Computed values

With TM, we obtain for Al5 As4 Ga1 Sb2 in #3 a computed max. energy gap near EF of 0.867 eV and a computed HOMO-LUMO energy gap ΔEHL of 0.867 eV.
Calculations on Cr at the W position (site 4 of 4) in ordered WS₀.₅Se₁.₅ in #156 (1 in 12) with r²SCAN yield a computed max. energy gap near EF of 0.845 eV and a computed HOMO-LUMO energy gap ΔEHL of 0.845 eV.
With TASK, we obtain for O6 Ra2 Te1 Zn1 in #225 a computed max. energy gap near EF of 1.916 eV and a computed HOMO-LUMO energy gap ΔEHL of 1.916 eV.
Calculations on a neutral Cu interstitial in Ba3WO5Cl2 in P21/m (44-atom cell) with r²SCAN+D3(BJ)-ATM yield a computed max. energy gap near EF of 3.301 eV and a computed HOMO-LUMO energy gap ΔEHL of 0.500 eV.
Calculations on SnHfGe2O7 in C2 with GW (G₀W₀@HSE06) yield a computed max. energy gap near EF of 4.952 eV and a computed HOMO-LUMO energy gap ΔEHL of 4.952 eV.
With HSE, we obtain for vanadium at the Ga position (site 2 of 2) in Ca1 Ga4 O7 in #15 (1 in 8) a computed max. energy gap near EF of 2.296 eV, a computed HOMO-LUMO energy gap ΔEHL of 2.296 eV, a total magnetization of the cell of 2 μB and a maximum site-projected spin moment of 1.556 μB.
Calculations on Ge at the Al position in Al1 O6 Sc2 V1 in #146 (1 in 4) with HSE (remark: doubtful) yield a computed max. energy gap near EF of 1.706 eV.
With revM06, we obtain for Re at the Ga position in hexagonal InGaO₃ (12.5% Re) a computed max. energy gap near EF of 1.810 eV. As measured, undoped InGaO3 (β-Ga2O3 type, C2/m) has a band gap of 3.3 eV (approximate).
Calculations on Ni at the Li position in Fr1 Li1 O4 W1 in #82 (1 in 4) with r²SCAN0 yield a computed max. energy gap near EF of 3.015 eV, a computed HOMO-LUMO energy gap ΔEHL of 3.015 eV, a total magnetization of the cell of 1 μB and a maximum site-projected spin moment of 0.982 μB.
Calculations on Hf at the Sc position (5-fold site) in O5 Sc2 Zn2 in #160 (1 in 8) with HSE yield a computed max. energy gap near EF of 3.895 eV and a computed HOMO-LUMO energy gap ΔEHL of 0.000 eV.
With r²SCAN+D3(BJ), we obtain for Ir at the Hf position in zircon-type HfSiO₄ (1 in 8) (remark: doubtful) a computed max. energy gap near EF of 1.780 eV. In the lab, undoped HfSiO4 (amorphous) shows a band gap of 6.0 eV.
Calculations on Cd1 Ge1 O4 Zn1 in #74 with HSE yield a computed max. energy gap near EF of 2.592 eV and a computed HOMO-LUMO energy gap ΔEHL of 2.592 eV.
With HSE06+D3(BJ), we obtain for ordered InSe₀.₇₅S₀.₂₅ in #186 a computed max. energy gap near EF of 1.275 eV and a computed HOMO-LUMO energy gap ΔEHL of 1.275 eV.
Calculations on a neutral vacancy on the K sublattice in Au1 K3 Se2 in #167 (24-atom cell) with r²SCAN0 (remark: doubtful: the run may have ended in a false, metastable or unconverged electronic or spin state) yield a computed max. energy gap near EF of 3.219 eV, a computed HOMO-LUMO energy gap ΔEHL of 0.000 eV and a maximum site-projected spin moment of 0.158 μB.
With LDA, we obtain for CsLi2Br3 in P-4m2 a computed max. energy gap near EF of 4.230 eV and a computed HOMO-LUMO energy gap ΔEHL of 4.230 eV.
With HSE, we obtain for Ca1 Mg5 Se6 in #12 a computed max. energy gap near EF of 3.034 eV and a computed HOMO-LUMO energy gap ΔEHL of 3.034 eV.
With r²SCAN, we obtain for Al substituting for Mo in CrV2MoO6 in R3 (1 in 4) (remark: not the ground state; doubtful) a computed max. energy gap near EF of 0.356 eV and a computed HOMO-LUMO energy gap ΔEHL of 0.356 eV.
With vdW-DF2, we obtain for a neutral vacancy on the Te sublattice (site 1 of 3) in Cd6 S1 Te5 in #21 (24-atom cell) a computed max. energy gap near EF of 1.013 eV and a computed HOMO-LUMO energy gap ΔEHL of 1.013 eV.
Calculations on O at the S position in Li6 S2 Se1 in #12 (1 in 8) with GGA-PBEsol yield a computed max. energy gap near EF of 2.901 eV and a computed HOMO-LUMO energy gap ΔEHL of 2.901 eV.
Calculations on a neutral Cr-on-Co antisite in MgCoCrS4 in Imma (28-atom cell) with HSE yield a computed max. energy gap near EF of 1.826 eV, a computed HOMO-LUMO energy gap ΔEHL of 1.826 eV, a total magnetization of the cell of 15 μB and a maximum site-projected spin moment of 2.919 μB.
With PBE0-1/3, we obtain for Bi1 O6 Y3 in #148 a computed max. energy gap near EF of 5.134 eV and a computed HOMO-LUMO energy gap ΔEHL of 5.134 eV.
With HSE, we obtain for As at the Sn position (site 2 of 2) in Ca9 O2 Sn3 in #164 (1 in 6) a computed max. energy gap near EF of 0.490 eV and a computed HOMO-LUMO energy gap ΔEHL of 0.000 eV.
With r²SCAN, we obtain for Al at the Hg position (site 1 of 3) in ordered Cd₀.₆₂₅Hg₀.₃₇₅Te in #8 (1 in 6) a computed max. energy gap near EF of 0.382 eV and a computed HOMO-LUMO energy gap ΔEHL of 0.000 eV.
Calculations on Bi1 Cs1 Na2 in #59 with MS0 yield a computed max. energy gap near EF of 0.274 eV and a computed HOMO-LUMO energy gap ΔEHL of 0.274 eV.
Calculations on Cu4 S7 Se1 Sn2 Zn2 in #1 (close pair) with PBEsol+D3(BJ) (remark: doubtful) yield a computed max. energy gap near EF of 0.420 eV.
Calculations on As at the S position in Ag1 Al2 Li1 S4 in #82 (1 in 16) with HSEsol yield a computed max. energy gap near EF of 1.786 eV, a computed HOMO-LUMO energy gap ΔEHL of 1.155 eV, a total magnetization of the cell of 1 μB and a maximum site-projected spin moment of 0.354 μB.
With r²SCAN+rVV10, we obtain for ordered Hg₀.₂₅Zn₀.₇₅Te in #25 a computed max. energy gap near EF of 1.075 eV and a computed HOMO-LUMO energy gap ΔEHL of 1.075 eV.
With DD-RSH-CAM, we obtain for ordered AlP₀.₅As₀.₅ in #29 a computed max. energy gap near EF of 1.240 eV and a computed HOMO-LUMO energy gap ΔEHL of 1.240 eV.
Calculations on Sb at the Hg position in Hg1 Se1 Te4 Zn4 in #160 (1 in 4) with HSE yield a computed max. energy gap near EF of 0.765 eV and a computed HOMO-LUMO energy gap ΔEHL of 0.000 eV.
With HSE, we obtain for rock-salt MgSe a computed max. energy gap near EF of 2.645 eV and a computed HOMO-LUMO energy gap ΔEHL of 2.645 eV. When MgSe (zincblende, F-43m) is measured, the band gap is 4.0 eV.
With r²SCAN, we obtain for S substituting for O (next to 3 Sc) in BaSc2O4 in Cmcm (1 in 24) a computed max. energy gap near EF of 2.405 eV and a computed HOMO-LUMO energy gap ΔEHL of 2.405 eV.
With SCAN, we obtain for Si at the B position in Al1 B3 N4 in #215 (1 in 12) a computed max. energy gap near EF of 3.886 eV and a computed HOMO-LUMO energy gap ΔEHL of 0.000 eV.